DFT results

crystal  system  functional  remark  shortest Zn–O bond length [Å]  maximum Zn–O bond length [Å]  bond distance R(Zn–F) [Å]  interatomic distance of the Zn-Cl bond (substrate to adsorbate) [Å]
wurtzite ZnO(10-10) face after fluorination to 11.9 F atoms per nm²  surface Zn atom (bonded to 2 O and F, and to Cl of the adsorbate; 1.2 Å below the adsorbate-free surface's top heavy atom) beside reacted SiH2Cl2 (split into ClFH2Si (with F from the slab, with no bond to the surface) and Cl (on Zn)), areal coverage of 0.75 per square nanometer  r²SCAN+rVV10  the surface is metastable, as it has a lower form; other products may be lower  1.90  2.08  1.96  2.30